DFT results

compound; system; functional; remark; segregation energy from an interstitial site in bulk NiAl (negative if bound) (most stable site) [eV]
N interstitial at the Σ5 (310)[001] symmetric tilt grain boundary in CsCl-type NiAl; solute coverage of one atom per 0.78 nm²; DFT (r2SCAN); not checked against measurements; -1.37
interstitial N at the coincidence interface of NiAl(110) with Ta-terminated WC-type TaN(0001); one solute atom per 1.51 nm², matched at 13:20 surface cells, rotated by 16.1°, TaN strained by 1.5% and -0.6%; DFT-PBEsol; "not checked against measurements; an idealized interface, with no sites tried inside the TaN"; -2.80